Calculated properties

- baddeleyite-type hafnium oxide, N_O-Si_Hf associate: hybrid DFT (HSE06) (remark: N_O–Si_Hf(+5) can rearrange into a lower defect; shallow levels aren't counted) max. stable charge state 5 e
- h-boron nitride [P6_3/mmc, No. 194], Be_B-v_N associate: DFT (r2SCAN) (+2/0) transition level above the valence band -0.47 eV, (0/-1) acceptor level above the valence band 3.83 eV, (-1/-2) double acceptor level above the valence band 4.97 eV